Q: What does r2SCAN give for rock-salt InN (Fm-3m)?
A: The lattice thermal conductivity in its best direction at 300 K by the Boltzmann equation in r2SCAN is 14.48 W/(m K).

Task: estimate the r2SCAN result for Mg3Bi2 (P42/nmc).
Answer: lattice thermal conductivity in its best direction at 300 K by the Boltzmann equation in r2SCAN 1.71 W/(m K)

Task: estimate the r²SCAN+rVV10 result for Be3PoTe2 (Imm2).
Answer: lattice thermal conductivity in its best direction at 300 K by the Boltzmann equation in r2SCAN 45.00 W/(m K)

Q: What does r2SCAN give for MnGe2O6 (P42/mnm) (temperature: 300) (remark: without scattering by spins)?
A: The lattice thermal conductivity in its best direction at 300 K by the Boltzmann equation in r2SCAN is 43.94 W/(m K), the mean lattice thermal conductivity with one isotope of each element at 300 K by the Boltzmann equation in r2SCAN is 37.23 W/(m K), the lattice thermal conductivity along a at 300 K by the Boltzmann equation in r2SCAN is 31.55 W/(m K), the lattice thermal conductivity along b at 300 K by the Boltzmann equation in r2SCAN is 31.55 W/(m K) and the lattice thermal conductivity along c at 300 K by the Boltzmann equation in r2SCAN is 43.94 W/(m K).

Q: What does r²SCAN+rVV10 give for ordered KNaSnSbI₀.₅Br₀.₅ (R3m) (temperature: 300)?
A: The lattice thermal conductivity in its best direction at 300 K by the Boltzmann equation in r2SCAN is 1.20 W/(m K), the mean lattice thermal conductivity with one isotope of each element at 300 K by the Boltzmann equation in r2SCAN is 1.02 W/(m K), the share of the heat-carrying phonons' scattering that is by four-phonon collisions at 300 K by the Boltzmann equation in r2SCAN is 17.4 %, the free path beyond which half of the heat is carried at 300 K by the Boltzmann equation in r2SCAN is 10.9 nm, the lattice thermal conductivity along a at 300 K by the Boltzmann equation in r2SCAN is 1.20 W/(m K) and the lattice thermal conductivity along b at 300 K by the Boltzmann equation in r2SCAN is 1.20 W/(m K).

Task: estimate the r2SCAN result for AgGaSnSiP₄ (Pc) (temperature: 300, grain: 50).
Answer: lattice thermal conductivity in its best direction at 300 K by the Boltzmann equation in r2SCAN 13.13 W/(m K), mean lattice thermal conductivity with one isotope of each element at 300 K by the Boltzmann equation in r2SCAN 12.57 W/(m K), share of the heat-carrying phonons' scattering that is by four-phonon collisions at 300 K by the Boltzmann equation in r2SCAN 10.4 %, free path beyond which half of the heat is carried at 300 K by the Boltzmann equation in r2SCAN 500.8 nm, lattice thermal conductivity along a at 300 K by the Boltzmann equation in r2SCAN 13.12 W/(m K) and lattice thermal conductivity along b at 300 K by the Boltzmann equation in r2SCAN 11.79 W/(m K)

Task: estimate the r²SCAN+rVV10 result for LiSi₂As₃ (Cmc2₁) (temperature: 300).
Answer: lattice thermal conductivity in its best direction at 300 K by the Boltzmann equation in r2SCAN 15.39 W/(m K), mean lattice thermal conductivity with one isotope of each element at 300 K by the Boltzmann equation in r2SCAN 14.22 W/(m K), share of the heat-carrying phonons' scattering that is by four-phonon collisions at 300 K by the Boltzmann equation in r2SCAN 13.5 %, free path beyond which half of the heat is carried at 300 K by the Boltzmann equation in r2SCAN 77.6 nm, lattice thermal conductivity along a at 300 K by the Boltzmann equation in r2SCAN 13.50 W/(m K) and lattice thermal conductivity along b at 300 K by the Boltzmann equation in r2SCAN 13.44 W/(m K)

Experimentally, LiYF4 (I41/a) has a thermal conductivity of 7.2 W/(m K) (single crystal, in the basal plane).
Q: What does r2SCAN give for YLF (lithium yttrium fluoride) (temperature: 300)?
A: The lattice thermal conductivity in its best direction at 300 K by the Boltzmann equation in r2SCAN is 6.78 W/(m K), the mean lattice thermal conductivity with one isotope of each element at 300 K by the Boltzmann equation in r2SCAN is 5.66 W/(m K), the share of the heat-carrying phonons' scattering that is by four-phonon collisions at 300 K by the Boltzmann equation in r2SCAN is 7.0 %, the free path beyond which half of the heat is carried at 300 K by the Boltzmann equation in r2SCAN is 29.7 nm, the lattice thermal conductivity along a at 300 K by the Boltzmann equation in r2SCAN is 5.08 W/(m K) and the lattice thermal conductivity along b at 300 K by the Boltzmann equation in r2SCAN is 5.08 W/(m K).

Q: What does r²SCAN+rVV10 give for Mg3Si2O5(OH)4 (P31m)?
A: The lattice thermal conductivity in its best direction at 300 K by the Boltzmann equation in r2SCAN is 20.22 W/(m K).

Q: What does r2SCAN give for ruthenium monocarbide (RuC) (F4̄3m) (temperature: 300)?
A: The lattice thermal conductivity in its best direction at 300 K by the Boltzmann equation in r2SCAN is 133.06 W/(m K), the mean lattice thermal conductivity with one isotope of each element at 300 K by the Boltzmann equation in r2SCAN is 168.26 W/(m K), the share of the heat-carrying phonons' scattering that is by four-phonon collisions at 300 K by the Boltzmann equation in r2SCAN is 7.0 %, the free path beyond which half of the heat is carried at 300 K by the Boltzmann equation in r2SCAN is 204.9 nm, the lattice thermal conductivity along a at 300 K by the Boltzmann equation in r2SCAN is 133.06 W/(m K) and the lattice thermal conductivity along b at 300 K by the Boltzmann equation in r2SCAN is 133.06 W/(m K).

Task: estimate the r²SCAN+rVV10 result for irarsite (IrAsS) (P213) (temperature: 300).
Answer: lattice thermal conductivity in its best direction at 300 K by the Boltzmann equation in r2SCAN 39.17 W/(m K), mean lattice thermal conductivity with one isotope of each element at 300 K by the Boltzmann equation in r2SCAN 39.59 W/(m K), share of the heat-carrying phonons' scattering that is by four-phonon collisions at 300 K by the Boltzmann equation in r2SCAN 1.9 %, free path beyond which half of the heat is carried at 300 K by the Boltzmann equation in r2SCAN 210.1 nm, lattice thermal conductivity along a at 300 K by the Boltzmann equation in r2SCAN 39.17 W/(m K) and lattice thermal conductivity along b at 300 K by the Boltzmann equation in r2SCAN 39.17 W/(m K)

Task: estimate the r²SCAN+rVV10 result for ordered SiTe₀.₅S₁.₅ (P222₁).
Answer: lattice thermal conductivity in its best direction at 300 K by the Boltzmann equation in r2SCAN 4.48 W/(m K)

Task: estimate the r2SCAN result for lanthanum molybdenum oxide (La₂MoO₆) (I4₁/acd).
Answer: lattice thermal conductivity in its best direction at 300 K by the Boltzmann equation in r2SCAN 3.44 W/(m K)

Q: What does r²SCAN+rVV10 give for PbAl2Te4 (Pccn) (temperature: 300)?
A: The lattice thermal conductivity in its best direction at 300 K by the Boltzmann equation in r2SCAN is 0.58 W/(m K), the mean lattice thermal conductivity with one isotope of each element at 300 K by the Boltzmann equation in r2SCAN is 0.36 W/(m K), the share of the heat-carrying phonons' scattering that is by four-phonon collisions at 300 K by the Boltzmann equation in r2SCAN is 22.1 %, the free path beyond which half of the heat is carried at 300 K by the Boltzmann equation in r2SCAN is 1.9 nm, the lattice thermal conductivity along a at 300 K by the Boltzmann equation in r2SCAN is 0.58 W/(m K) and the lattice thermal conductivity along b at 300 K by the Boltzmann equation in r2SCAN is 0.29 W/(m K).

Task: estimate the r²SCAN+rVV10 result for GeOsS (Pmn2₁) (temperature: 300, grain: 20).
Answer: lattice thermal conductivity in its best direction at 300 K by the Boltzmann equation in r2SCAN 29.56 W/(m K), mean lattice thermal conductivity with one isotope of each element at 300 K by the Boltzmann equation in r2SCAN 30.18 W/(m K), share of the heat-carrying phonons' scattering that is by four-phonon collisions at 300 K by the Boltzmann equation in r2SCAN 2.8 %, free path beyond which half of the heat is carried at 300 K by the Boltzmann equation in r2SCAN 96.5 nm, lattice thermal conductivity along a at 300 K by the Boltzmann equation in r2SCAN 29.56 W/(m K) and lattice thermal conductivity along b at 300 K by the Boltzmann equation in r2SCAN 26.89 W/(m K)

Experiment gives Mg2SiO4 (forsterite, Pnma) a thermal conductivity of 3 W/(m K) (ceramic, approximate typical value).
Q: What does r2SCAN give for spinel dimagnesium silicate (temperature: 300)?
A: The lattice thermal conductivity in its best direction at 300 K by the Boltzmann equation in r2SCAN is 33.18 W/(m K), the mean lattice thermal conductivity with one isotope of each element at 300 K by the Boltzmann equation in r2SCAN is 34.44 W/(m K), the share of the heat-carrying phonons' scattering that is by four-phonon collisions at 300 K by the Boltzmann equation in r2SCAN is 3.0 %, the free path beyond which half of the heat is carried at 300 K by the Boltzmann equation in r2SCAN is 61.4 nm, the lattice thermal conductivity along a at 300 K by the Boltzmann equation in r2SCAN is 33.18 W/(m K) and the lattice thermal conductivity along b at 300 K by the Boltzmann equation in r2SCAN is 33.18 W/(m K).

Q: What does r²SCAN+rVV10 give for Ga2Te5 (Pnnm)?
A: The lattice thermal conductivity in its best direction at 300 K by the Boltzmann equation in r2SCAN is 4.91 W/(m K).

Task: estimate the r2SCAN result for Ga2GeO5 (P-1) (temperature: 300).
Answer: lattice thermal conductivity in its best direction at 300 K by the Boltzmann equation in r2SCAN 11.52 W/(m K), mean lattice thermal conductivity with one isotope of each element at 300 K by the Boltzmann equation in r2SCAN 9.79 W/(m K), share of the heat-carrying phonons' scattering that is by four-phonon collisions at 300 K by the Boltzmann equation in r2SCAN 3.5 %, free path beyond which half of the heat is carried at 300 K by the Boltzmann equation in r2SCAN 96.1 nm, lattice thermal conductivity along a at 300 K by the Boltzmann equation in r2SCAN 10.36 W/(m K) and lattice thermal conductivity along b at 300 K by the Boltzmann equation in r2SCAN 8.58 W/(m K)

Measurements on ZnS (wurtzite, P63mc) find a thermal conductivity of 27 W/(m K) (in the basal plane).
Task: estimate the r2SCAN result for zinc(II) sulfide (ZnS) (P4₂/mnm) (temperature: 300).
Answer: lattice thermal conductivity in its best direction at 300 K by the Boltzmann equation in r2SCAN 20.39 W/(m K), mean lattice thermal conductivity with one isotope of each element at 300 K by the Boltzmann equation in r2SCAN 17.61 W/(m K), share of the heat-carrying phonons' scattering that is by four-phonon collisions at 300 K by the Boltzmann equation in r2SCAN 16.7 %, free path beyond which half of the heat is carried at 300 K by the Boltzmann equation in r2SCAN 213.5 nm, lattice thermal conductivity along a at 300 K by the Boltzmann equation in r2SCAN 14.92 W/(m K) and lattice thermal conductivity along b at 300 K by the Boltzmann equation in r2SCAN 14.92 W/(m K)

Task: estimate the r²SCAN+rVV10 result for Cd₆InSb₄I₃ (R3) (temperature: 300, grain: 50).
Answer: lattice thermal conductivity in its best direction at 300 K by the Boltzmann equation in r2SCAN 0.64 W/(m K), mean lattice thermal conductivity with one isotope of each element at 300 K by the Boltzmann equation in r2SCAN 0.63 W/(m K), share of the heat-carrying phonons' scattering that is by four-phonon collisions at 300 K by the Boltzmann equation in r2SCAN 31.3 %, free path beyond which half of the heat is carried at 300 K by the Boltzmann equation in r2SCAN 40.6 nm, lattice thermal conductivity along a at 300 K by the Boltzmann equation in r2SCAN 0.64 W/(m K) and lattice thermal conductivity along b at 300 K by the Boltzmann equation in r2SCAN 0.64 W/(m K)

Q: What does r2SCAN give for Cu2HgSiTe4 (I-4)?
A: The lattice thermal conductivity in its best direction at 300 K by the Boltzmann equation in r2SCAN is 1.94 W/(m K).

Task: estimate the r2SCAN result for Cs2Rb2Ag2In5GaTe12 (C2/c) (temperature: 300).
Answer: lattice thermal conductivity in its best direction at 300 K by the Boltzmann equation in r2SCAN 0.24 W/(m K), mean lattice thermal conductivity with one isotope of each element at 300 K by the Boltzmann equation in r2SCAN 0.21 W/(m K), share of the heat-carrying phonons' scattering that is by four-phonon collisions at 300 K by the Boltzmann equation in r2SCAN 34.6 %, free path beyond which half of the heat is carried at 300 K by the Boltzmann equation in r2SCAN 1.9 nm, lattice thermal conductivity along a at 300 K by the Boltzmann equation in r2SCAN 0.24 W/(m K) and lattice thermal conductivity along b at 300 K by the Boltzmann equation in r2SCAN 0.22 W/(m K)

Task: estimate the r²SCAN+rVV10 result for wurtzite BeTe (P63mc) (temperature: 300).
Answer: lattice thermal conductivity in its best direction at 300 K by the Boltzmann equation in r2SCAN 66.02 W/(m K), mean lattice thermal conductivity with one isotope of each element at 300 K by the Boltzmann equation in r2SCAN 127.68 W/(m K), share of the heat-carrying phonons' scattering that is by four-phonon collisions at 300 K by the Boltzmann equation in r2SCAN 10.9 %, free path beyond which half of the heat is carried at 300 K by the Boltzmann equation in r2SCAN 144.1 nm, lattice thermal conductivity along a at 300 K by the Boltzmann equation in r2SCAN 66.02 W/(m K) and lattice thermal conductivity along b at 300 K by the Boltzmann equation in r2SCAN 66.02 W/(m K)

Task: estimate the r²SCAN+rVV10 result for BaCu₂SiTe₄ (Cc) (temperature: 300).
Answer: lattice thermal conductivity in its best direction at 300 K by the Boltzmann equation in r2SCAN 0.91 W/(m K), mean lattice thermal conductivity with one isotope of each element at 300 K by the Boltzmann equation in r2SCAN 0.83 W/(m K), share of the heat-carrying phonons' scattering that is by four-phonon collisions at 300 K by the Boltzmann equation in r2SCAN 13.1 %, free path beyond which half of the heat is carried at 300 K by the Boltzmann equation in r2SCAN 53.2 nm, lattice thermal conductivity along a at 300 K by the Boltzmann equation in r2SCAN 0.65 W/(m K) and lattice thermal conductivity along b at 300 K by the Boltzmann equation in r2SCAN 0.90 W/(m K)

Q: What does r2SCAN give for platinum tin oxide (PtSnO₄) (I4₁md)?
A: The lattice thermal conductivity in its best direction at 300 K by the Boltzmann equation in r2SCAN is 25.08 W/(m K).

Task: estimate the r²SCAN+rVV10 result for Au3NbTe4 (Fmm2).
Answer: lattice thermal conductivity in its best direction at 300 K by the Boltzmann equation in r2SCAN 0.74 W/(m K)

Q: What does r2SCAN give for platinum tin oxide (Pt₃SnO₈) (P2/m) (temperature: 300)?
A: The lattice thermal conductivity in its best direction at 300 K by the Boltzmann equation in r2SCAN is 104.41 W/(m K), the mean lattice thermal conductivity with one isotope of each element at 300 K by the Boltzmann equation in r2SCAN is 53.23 W/(m K), the share of the heat-carrying phonons' scattering that is by four-phonon collisions at 300 K by the Boltzmann equation in r2SCAN is 4.5 %, the free path beyond which half of the heat is carried at 300 K by the Boltzmann equation in r2SCAN is 116.4 nm, the lattice thermal conductivity along a at 300 K by the Boltzmann equation in r2SCAN is 16.99 W/(m K) and the lattice thermal conductivity along b at 300 K by the Boltzmann equation in r2SCAN is 104.41 W/(m K).

Q: What does r²SCAN+rVV10 give for ordered Ga₀.₅Al₀.₅Sb (R3m)?
A: The lattice thermal conductivity in its best direction at 300 K by the Boltzmann equation in r2SCAN is 41.18 W/(m K).

Task: estimate the r2SCAN result for NaGaSi₇P₂ (P2₁/m) (temperature: 300).
Answer: lattice thermal conductivity in its best direction at 300 K by the Boltzmann equation in r2SCAN 12.89 W/(m K), mean lattice thermal conductivity with one isotope of each element at 300 K by the Boltzmann equation in r2SCAN 8.40 W/(m K), share of the heat-carrying phonons' scattering that is by four-phonon collisions at 300 K by the Boltzmann equation in r2SCAN 14.1 %, free path beyond which half of the heat is carried at 300 K by the Boltzmann equation in r2SCAN 24.7 nm, lattice thermal conductivity along a at 300 K by the Boltzmann equation in r2SCAN 9.50 W/(m K) and lattice thermal conductivity along b at 300 K by the Boltzmann equation in r2SCAN 12.89 W/(m K)

Q: What does r2SCAN give for Be2Al2O5 (Pna21) (temperature: 300)?
A: The lattice thermal conductivity in its best direction at 300 K by the Boltzmann equation in r2SCAN is 27.04 W/(m K), the mean lattice thermal conductivity with one isotope of each element at 300 K by the Boltzmann equation in r2SCAN is 19.88 W/(m K), the share of the heat-carrying phonons' scattering that is by four-phonon collisions at 300 K by the Boltzmann equation in r2SCAN is 3.0 %, the free path beyond which half of the heat is carried at 300 K by the Boltzmann equation in r2SCAN is 74.1 nm, the lattice thermal conductivity along a at 300 K by the Boltzmann equation in r2SCAN is 14.66 W/(m K) and the lattice thermal conductivity along b at 300 K by the Boltzmann equation in r2SCAN is 17.64 W/(m K).

Q: What does r2SCAN give for Be10O7N2 (P3m1) (temperature: 300, grain: 20)?
A: The lattice thermal conductivity in its best direction at 300 K by the Boltzmann equation in r2SCAN is 170.54 W/(m K), the mean lattice thermal conductivity with one isotope of each element at 300 K by the Boltzmann equation in r2SCAN is 139.39 W/(m K), the share of the heat-carrying phonons' scattering that is by four-phonon collisions at 300 K by the Boltzmann equation in r2SCAN is 4.4 %, the free path beyond which half of the heat is carried at 300 K by the Boltzmann equation in r2SCAN is 58.1 nm, the lattice thermal conductivity along a at 300 K by the Boltzmann equation in r2SCAN is 170.54 W/(m K) and the lattice thermal conductivity along b at 300 K by the Boltzmann equation in r2SCAN is 170.54 W/(m K).

Task: estimate the r²SCAN+rVV10 result for osmium tungsten telluride (OsW₂Te₄) (P1).
Answer: lattice thermal conductivity in its best direction at 300 K by the Boltzmann equation in r2SCAN 5.90 W/(m K)